Computed values

When a surface Si atom (bonded to 3 Si, and to S of the adsorbate; 0.4 Å below the adsorbate-free surface's top heavy atom) beside intact adsorbed COS on clean Si(100)-p(2×2) surface with asymmetric dimers (adsorbed at a surface density of 0.85 × 10¹⁴ per cm²) is calculated with r2SCAN on r2SCAN+rVV10 geometries (remark: partly dissociated, with a bond stretched by over 18%), the Bader effective charge of silicon in the ground state is 0.55 e and the Bader charge on Si in the core-hole state, including the charge of the hole is -0.82 e. We ran r2SCAN on r2SCAN+rVV10 geometries on a surface Si atom (bonded to 2 O and 2 C; 1.8 Å below the surface's top heavy atom) of CH3-functionalized a-SiO2 with 4.1 Si-CH3 sites per nm² (remark: one small patch, and a learned potential made the glass) and found that its Bader effective charge of silicon in the ground state is 3.02 e and its Bader charge on Si in the core-hole state, including the charge of the hole is 2.58 e.